{"formula": "w-AlN(0001) capacitor with IrO2-terminated SrIrO3(001) electrodes under short-circuit boundary conditions", "case": "8 cation planes thick, cubic perovskite SrIrO3 strained to fit the film, single domain", "xc": "PBEsol with a finer k-mesh on r²SCAN+rVV10 geometries", "remark": "the same calculation in HSE06 missed its lab check; an electrode reconstructed; an interface reacted", "electron barrier height for polarization directed away from the interface [eV]": 2.84, "n-type SBH (polarization into the interface) [eV]": 2.39, "hole Schottky barrier height with polarization pointing away from the interface [eV]": 1.36, "hole Schottky barrier height with polarization pointing toward the interface [eV]": 1.81}
{"formula": "Si–O scission (cluster: Si(OSiH3)2(CH3)-OSiH3, model for: low-k OSG, etchant: aq. NH2O⁻)", "case": "3 additional explicit H₂O, etchant at 1 mol L⁻¹, associative reaction path", "xc": "ωB97M-V/C-PCM//B3LYP-D4", "remark": "this method missed its lab check", "activation free energy at 25 °C (largest rise from the reactants or any earlier minimum) [kJ/mol]": 47.1, "log₁₀(k_TST/s⁻¹) per bond (25 °C, [etchant] = 1 M)": 4.5}
{"formula": "elementary step W(CH3)6* + * → W(CH3)5* + CH3* on tetragonal WSi2(112) with Si termination", "xc": "RPBE//rev-vdW-DF2", "remark": "this method puts whole depositions too far uphill", "reaction energy for separately adsorbed reactants and products [eV]": -1.31}
{"formula": "trigonal Al3Ni2", "sg": "P-3m1", "case": "anti-site disordering, S_LRO = 0.90, versus 1 for the ordered crystal and 0 for random site occupancy", "xc": "r²SCAN on PBEsol geometries", "electronic density of states at the Fermi energy, N(E_F) [states/(eV atom)]": 0.29, "excess energy per atom over the defect-free crystal [eV per atom]": 0.077}
{"formula": "HfO2 (Pbcn, SG 60) with titanium at 6.25% of cation sites", "case": "epitaxially strained to the (111) plane of the polar phase at +1% biaxial strain, in its own lowest-energy orientation, single Hf30Ti2O64 SQS", "xc": "GGA-PBEsol", "remark": "not checked against measurements", "energy relative to the polar orthorhombic Pca2_1 film [meV per formula unit]": 49.6}
{"formula": "AlF3* → AlF2* + F* on Al/Rh-terminated RhAl(110)", "xc": "harmonic transition-state theory on rev-vdW-DF2", "remark": "this method missed its lab check on barriers", "log10 of the forward rate constant in s⁻¹ at 200 °C": 6.5, "log10 of the forward rate constant in s⁻¹ at 300 °C": 7.7, "log10 of the forward rate constant in s⁻¹ at 400 °C": 8.6, "log10(k_rev/s⁻¹) at 300 °C, per site at unit coverages": 11.4, "log10 of the reactive sticking probability at 300 °C": 0.0}
{"formula": "amorphous Si3N4 with 4.3 NH2 and 4.3 NH per nm²", "case": "reaction N-H* + HfCl4 → N-HfCl3* + HCl at a full inhibitor layer of 2,2,6,6-tetramethyl-3,5-heptanedione (enol) (bound by Hthd + NH2* → C11H19O2* + NH3; 1.7 per nm²), 1.16 nm² cell, gas at 10 Pa", "xc": "transition-state theory on optB88-vdW//r²SCAN+rVV10", "remark": "not checked against measurements; a higher saddle may lie on the way; its edge-sharing tetrahedra may be unusually reactive; one patch of a glass that a learned potential made; the slab has a lower form; with estimated vibrations", "log10(net TOF / s⁻¹) at 150 °C, without competing reactions": -28.4, "log10(net TOF / s⁻¹) at 250 °C, without competing reactions": -23.4, "log10(net TOF / s⁻¹) at 350 °C, without competing reactions": -19.9}
{"formula": "α-quartz SiO2(0001) with 9.7 geminal OH groups per nm²", "case": "etch step (*O)SiF3 + HF(g) → *OH + SiF4(g) (HF breaking the last Si-O back bond; once the site has reacted with 1 HF), A = 1.44 nm² per surface cell", "xc": "HSE06-D3(BJ)//r²SCAN+rVV10", "remark": "r2SCAN+rVV10 missed its lab check on barriers; a higher saddle may lie on the way", "activation barrier relative to the adsorbed state [eV]": 1.52, "TS energy relative to separated reactants [eV]": 1.04, "reverse barrier from the adsorbed products [eV]": 1.50}